First-principles data

Compound	Symmetry	System	Functional	Remark	Result
Cr<sub>2</sub>ZnC	#166	(11-20)-oriented surface, 5.6 Å thick layer	DFT-r2SCAN	-	surface energy 1.80 J/m²
α-strontium metasilicate	#15	S<sub>O</sub> center (site 4 of 5), 1-in-18 replacement	DFT-r2SCAN	-	calculated widest gap near the Fermi level 4.729 eV; calculated gap between filled and empty levels 4.729 eV
reidite (zirconium(IV) silicate)	-	Li<sub>Zr</sub> center, 1-in-8 replacement	DFT-r2SCAN	-	net spin moment of the cell 3 μB; largest spin moment on one atom 0.314 μB
Y<sub>4</sub>Ag<sub>4</sub>TeSe<sub>7</sub>	#156	-	DFT-HSE06	doubtful: the cell and its end members may not have kept one structure	energy of mixing from YAgSe2 and YAgTe2 in the P-3m1 structure 5.602 meV/atom
CaMg<sub>2</sub>S<sub>3</sub>	#164	-	N12	-	lowest optical phonon at the zone centre (negative if imaginary) 122.1 cm⁻¹; mean electronic relative permittivity 5.250; long-wavelength refractive index (mean over directions) 2.291; birefringence (extraordinary less ordinary index) 0.009
monoclinic distrontium silicate	-	Nb<sub>Si</sub> center, 1-in-4 replacement	r2SCAN+rVV10	-	net spin moment of the cell 1 μB; largest spin moment on one atom 0.303 μB
TaSnS<sub>2</sub>Se<sub>2</sub>	#2	-	vdW-DF2	-	density of states within about 0.4 eV of the Fermi level 0.337 states/eV per atom
ilmenite-type ZnGeO3	R-3	Pb substituting for Zn, 1 in 8	DFT-PBEsol	-	substitution energy 2.48 eV
caesium nickel fluoride (CsNiF<sub>3</sub>)	#160	Mn<sub>Ni</sub> center (site 1 of 2), 1-in-6 replacement	r2SCAN+rVV10	doubtful: it includes the strain energy of another functional's geometry	substitution energy -1.66 eV
MgCuP	F-43m	(110) surface, 8.2 Å film	DFT-r2SCAN	-	surface energy 0.81 J/m²
Mo<sub>2</sub>S<sub>3</sub>Se	#160	I<sub>Se</sub> center (site 1 of 2), 1-in-6 replacement	DFT (LDA)	doubtful	net spin moment of the cell 0.000 μB; largest spin moment on one atom 0.000 μB
CrCuMn<sub>2</sub>O<sub>4</sub>F<sub>4</sub>	#71	-	BEEF-vdW	doubtful: it includes the strain energy of another functional's geometry	energy of mixing from CuMnO2F2 and CrMnO2F2 in the Cmmm structure 8.013 meV/atom